Calculated properties

Formula, Case, Theory, Remark, Result
gaseous SnH2Br2, name: dibromodihydridotin, binary-encounter-Bethe (BEB) theory on Hartree-Fock orbitals with an ωB97M-V threshold, this method missed its lab check, peak total electron-impact ionization cross section 12.5 Å²
gaseous Ph, name: phenyl radical, binary-encounter-Bethe (BEB) theory on G0W0 levels//ωB97X-D3(BJ), this method missed its lab check, peak total electron-impact ionization cross section 13.7 Å²
gaseous Zn(CH2tBu)Cl, name: chloro(neopentyl)zinc, binary-encounter-Bethe (BEB) theory on G0W0 levels//ωB97X-D3(BJ), this method missed its lab check, peak total electron-impact ionization cross section 20.6 Å²
gaseous BrCl, name: bromine monochloride, binary-encounter-Bethe (BEB) theory on G0W0 levels//ωB97X-D3(BJ), this method missed its lab check, peak total electron-impact ionization cross section 7.57 Å²
gaseous SnMe3(OCH2CF3), "name: trimethyl(2,2,2-trifluoroethoxo)tin", binary-encounter-Bethe (BEB) theory on G0W0 levels//ωB97X-D3(BJ), this method missed its lab check, peak total electron-impact ionization cross section 22.1 Å²
gaseous CH2=CMeCOOMe, name: methyl methacrylate, binary-encounter-Bethe (BEB) theory on G0W0 levels//ωB97X-D3(BJ), this method missed its lab check, peak total electron-impact ionization cross section 15.6 Å²
gaseous Cu(hfac), name: (hexafluoroacetylacetonato)copper, binary-encounter-Bethe (BEB) theory on G0W0 levels//ωB97X-D3(BJ), not checked against measurements, peak total electron-impact ionization cross section 22.0 Å²; electron energy at the peak of the ionization cross section 111 eV
gaseous SiCpH3, name: (cyclopentadienyl)silane, binary-encounter-Bethe (BEB) theory on G0W0 levels//ωB97X-D3(BJ), this method missed its lab check, peak total electron-impact ionization cross section 16.7 Å²
gaseous GeMe2(OH)2, name: dihydroxydimethylgermane, binary-encounter-Bethe (BEB) theory on Hartree-Fock orbitals with an ωB97M-V threshold, this method missed its lab check, peak total electron-impact ionization cross section 12.0 Å²
gaseous La(NH2)(NEtMe)2, name: amidobis(ethylmethylamido)lanthanum, binary-encounter-Bethe (BEB) theory on G0W0 levels//ωB97X-D3(BJ), not checked against measurements, peak total electron-impact ionization cross section 33.7 Å²; electron energy at the peak of the ionization cross section 70 eV
gaseous Ti(NMe2)(OH)2, name: (dimethylamido)dihydroxotitanium, binary-encounter-Bethe (BEB) theory on G0W0 levels//ωB97X-D3(BJ), not checked against measurements, peak total electron-impact ionization cross section 17.2 Å²; electron energy at the peak of the ionization cross section 80 eV
gaseous WClBr4, name: tetrabromochlorotungsten, binary-encounter-Bethe (BEB) theory on G0W0 levels//ωB97X-D3(BJ), not checked against measurements, peak total electron-impact ionization cross section 25.8 Å²; electron energy at the peak of the ionization cross section 62 eV
gaseous TiCl3(hfac), name: trichloro(hexafluoroacetylacetonato)titanium, binary-encounter-Bethe (BEB) theory on G0W0 levels//ωB97X-D3(BJ), not checked against measurements, peak total electron-impact ionization cross section 30.3 Å²; electron energy at the peak of the ionization cross section 92 eV
gaseous SF5Br, name: bromopentafluorosulfur, binary-encounter-Bethe (BEB) theory on Hartree-Fock orbitals with an ωB97M-V threshold, this method missed its lab check, peak total electron-impact ionization cross section 10.2 Å²
gaseous SeMe(NEt2), name: (diethylamido)(methyl)selenium, binary-encounter-Bethe (BEB) theory on G0W0 levels//ωB97X-D3(BJ), this method missed its lab check, peak total electron-impact ionization cross section 22.4 Å²
gaseous SbCl2(OEt), name: dichloro(ethoxo)antimony, binary-encounter-Bethe (BEB) theory on G0W0 levels//ωB97X-D3(BJ), this method missed its lab check, peak total electron-impact ionization cross section 18.6 Å²
gaseous TeH(NEt2), name: (diethylamido)hydridotellurium, binary-encounter-Bethe (BEB) theory on G0W0 levels//ωB97X-D3(BJ), this method missed its lab check, peak total electron-impact ionization cross section 20.3 Å²
gaseous InBr3(OMe2), name: tribromo(dimethyl ether)indium, binary-encounter-Bethe (BEB) theory on G0W0 levels//ωB97X-D3(BJ), this method missed its lab check, peak total electron-impact ionization cross section 24.2 Å²
gaseous HNSi, name: iminosilylene, binary-encounter-Bethe (BEB) theory on G0W0 levels//ωB97X-D3(BJ), this method missed its lab check, peak total electron-impact ionization cross section 5.95 Å²
gaseous Ta(iPr)F4, name: tetrafluoro(isopropyl)tantalum, binary-encounter-Bethe (BEB) theory on G0W0 levels//ωB97X-D3(BJ), not checked against measurements, peak total electron-impact ionization cross section 16.8 Å²; electron energy at the peak of the ionization cross section 94 eV
gaseous Rh(C2H4)(CO), name: carbonyl(ethylene)rhodium, binary-encounter-Bethe (BEB) theory on G0W0 levels//ωB97X-D3(BJ), not checked against measurements, peak total electron-impact ionization cross section 16.3 Å²; electron energy at the peak of the ionization cross section 76 eV
gaseous BCl2(NEtMe), name: dichloro(ethylmethylamino)borane, binary-encounter-Bethe (BEB) theory on G0W0 levels//ωB97X-D3(BJ), this method missed its lab check, peak total electron-impact ionization cross section 19.4 Å²
gaseous WCl2Br3, name: tribromodichlorotungsten, binary-encounter-Bethe (BEB) theory on G0W0 levels//ωB97X-D3(BJ), not checked against measurements, peak total electron-impact ionization cross section 24.8 Å²; electron energy at the peak of the ionization cross section 64 eV
gaseous ZnMe(SH), name: methyl(sulfanyl)zinc, binary-encounter-Bethe (BEB) theory on G0W0 levels//ωB97X-D3(BJ), this method missed its lab check, peak total electron-impact ionization cross section 10.5 Å²